Task: estimate the r2SCAN result for HfCoNiSi2(010) surface (C2/m, no. 12) (3.7 Å thick film) (remark: doubtful).
Answer: density of states within about 0.2 eV of the Fermi level 0.698 states/eV per atom

Task: estimate the PBE result for the (10-10) surface of Hf2InC MAX phase (P63/mmc) (14.4 Å film).
Answer: density of states within about 0.2 eV of the Fermi level 0.491 states/eV per atom

Q: What does PBE+rVV10L give for an atomically thin sheet of Fe2AsI (P4mm, no. 99) (4 layers thick)?
A: The density of states within about 0.2 eV of the Fermi level is 0.589 states/eV per atom, the spin polarisation near the Fermi level is -2.28 % and the largest spin moment on one atom is 2.450 μB.

Q: What does PBEsol give for the (100) surface of Ni2GeSi (Pmn21) (8.4 Å film)?
A: The density of states within about 0.2 eV of the Fermi level is 0.441 states/eV per atom.

Q: What does r2SCAN give for CoNiCu(110) surface (I4mm, no. 107) (3.5 Å thick film)?
A: The density of states within about 0.2 eV of the Fermi level is 0.792 states/eV per atom, the spin polarisation near the Fermi level is -64.09 % and the largest spin moment on one atom is 2.035 μB.

Task: estimate the PBEsol result for a film, in (010) orientation, of PdAuSn8 (about 12 Å thick, orientation given in the ordered crystal's axes, with indium in place of the outermost tin) (remark: doubtful).
Answer: density of states within about 0.2 eV of the Fermi level 0.421 states/eV per atom

Q: What does r2SCAN give for a film, in (110) orientation, of Mo (thickness of about 9 Å, with substitution of the outermost Mo by W)?
A: The density of states within about 0.2 eV of the Fermi level is 0.696 states/eV per atom.

Task: estimate the PBE result for CaHfIrZn(110) surface (F-43m, no. 216) (7.0 Å thick film).
Answer: density of states within about 0.2 eV of the Fermi level 0.601 states/eV per atom

Task: estimate the PBE result for the (100) surface of Ir4Pd (C2/m) (4.0 Å film).
Answer: density of states within about 0.2 eV of the Fermi level 1.861 states/eV per atom

Q: What does PBEsol give for TiMo(001) surface (P21/m, no. 11) (10.1 Å thick film)?
A: The density of states within about 0.2 eV of the Fermi level is 1.323 states/eV per atom.

Task: estimate the PBEsol result for PtNiGe2 (Pmc21, no. 26).
Answer: density of states within about 0.2 eV of the Fermi level 0.278 states/eV per atom

Q: What does WC give for hexagonal close-packed Al(0001) surface (11.7 Å thick film) (remark: doubtful)?
A: The density of states within about 0.2 eV of the Fermi level is 0.419 states/eV per atom.

Q: What does PBE give for ordered In0.5Ga0.5P(11-20) surface (R-3m, no. 166) (5.7 Å thick film)?
A: The density of states within about 0.2 eV of the Fermi level is 0.799 states/eV per atom.

Task: estimate the PBE result for FeB-type TiSi.
Answer: density of states within about 0.2 eV of the Fermi level 0.285 states/eV per atom

Task: estimate the PBEsol result for CaHfPt2(010) surface (Amm2, no. 38) (8.5 Å thick film).
Answer: density of states within about 0.2 eV of the Fermi level 0.618 states/eV per atom

Q: What does PBE give for YB4(100) surface (P4/mbm, no. 127) (7.1 Å thick film) (remark: doubtful)?
A: The density of states within about 0.2 eV of the Fermi level is 0.198 states/eV per atom.

Q: What does LDA give for GeSb(001) surface (Fm-3m, no. 225) (11.4 Å thick film)?
A: The density of states within about 0.2 eV of the Fermi level is 0.458 states/eV per atom.

Task: estimate the r²SCAN+SOC result for Th2Al (I4/mcm, no. 140).
Answer: density of states within about 0.2 eV of the Fermi level 0.918 states/eV per atom

Q: What does LDA give for TaFeP(010) surface (Pnma, no. 62) (7.1 Å thick film) (remark: doubtful)?
A: The density of states within about 0.2 eV of the Fermi level is 0.834 states/eV per atom.

Q: What does PBE give for Ag2GeO3(100) surface (Pmmn, no. 59) (9.1 Å thick film) (remark: doubtful)?
A: The density of states within about 0.2 eV of the Fermi level is 0.085 states/eV per atom.

Q: What does PBEsol give for NbMo(100) surface (Cmmm, no. 65) (6.5 Å thick film)?
A: The density of states within about 0.2 eV of the Fermi level is 1.857 states/eV per atom.

Q: What does PBEsol give for the (010) surface of Ta2WMoN4 (Cm) (4.6 Å film)?
A: The density of states within about 0.2 eV of the Fermi level is 0.368 states/eV per atom.

Task: estimate the optB86b-vdW result for an atomically thin sheet of ZrSeTe (P3m1, no. 156) (1-layer).
Answer: density of states within about 0.2 eV of the Fermi level 0.266 states/eV per atom

Task: estimate the PBEsol result for a film, in (010) orientation, of Ta2O5 (thickness of about 13 Å, with substitution of the outermost O by Se).
Answer: density of states within about 0.2 eV of the Fermi level 0.380 states/eV per atom